{"formula": "intermetallic Zr2Ni7", "sg": "C2/m", "case": "(1 1 1) surface, NSP calculation", "xc": "DFT (r2SCAN)", "surface energy [J m⁻²]": 2.52}
{"formula": "Cr4Al", "sg": "I4/m", "case": "(130) surface", "xc": "DFT (r2SCAN)", "surface energy [J m⁻²]": 2.36}
{"formula": "β-Tl3VO4", "case": "(1 1 0) surface", "xc": "DFT (r2SCAN)", "surface energy [J m⁻²]": 0.26}
{"formula": "double perovskite La2ZnPtO6", "case": "(0 1 1) surface", "xc": "DFT (r2SCAN)", "surface energy [J m⁻²]": 1.31}
{"formula": "intermetallic TiMo7", "sg": "P4/mmm", "case": "(1 0 2) surface", "xc": "DFT (r2SCAN)", "surface energy [J m⁻²]": 3.13}
{"formula": "zinc manganese telluride (ZnMnTe2)", "sg": "R3m", "case": "(0001) surface", "xc": "r²SCAN+rVV10", "remark": "may be polar", "surface energy [J m⁻²]": 0.70}
{"formula": "Mn3CoSi4", "sg": "R3", "case": "(2-1-13) surface", "xc": "DFT (r2SCAN)", "surface energy [J m⁻²]": 1.94}
{"formula": "ZrPdAs", "sg": "Pmmn", "case": "(111) surface", "xc": "DFT (r2SCAN)", "surface energy [J m⁻²]": 1.40}